Calculated properties

* Hf6CuGa2 (P-62m): WC DOS within ~0.2 eV of E_F 0.966 states/eV per atom
* MnCdZn2 (I4/mmm): r2SCAN meta-GGA formation enthalpy 0.04 eV atom⁻¹
* Fe2Co3Ge (C2/m): HSE06 hybrid DFT total magnetic moment per atom 1.95 Bohr magnetons per atom
* FeMnO3 (P2_1/m), under an applied pressure of 8 GPa: PBEsol+DMFT largest lasting magnetic moment of any d shell in the paramagnetic regime 3.769 μ_B, maximum equal-time d-shell moment 3.800 μ_B
* MgCdZn4Se6 (Cm): HSE06 hybrid DFT formation enthalpy -0.93 eV atom⁻¹
* Ba2CoCuN2 (Pmmm): PET-OMat-S (machine-learned potential) elastic Debye temperature θ_D 299.2 K
* SrCaCuO2F2 (Cmcm): r2SCAN meta-GGA bulk modulus B_0 108 GPa
* MnCo2Al (P4/mmm): MACE-MPA-0 (machine-learned potential) mean atomic volume 11.7 Å³ per atom
* Ag2TeCl6 (R-3), +0.5% biaxial strain in the (11-20) plane: rev-vdW-DF2 mean atomic volume 25.5 Å³ per atom
* LuNi6Se8 (Fm-3m): r²SCAN-L (remark: doubtful: it includes the strain energy of another functional's geometry) formation enthalpy -0.35 eV atom⁻¹
* BaCaPb (P4/nmm): PET-OMat-S (machine-learned potential) mean atomic volume 40.6 Å³ per atom
* Pt3CuNi4 (Pmm2): DFT (PBEsol) (remark: without LO-TO splitting) ω_max(Γ) 261 cm⁻¹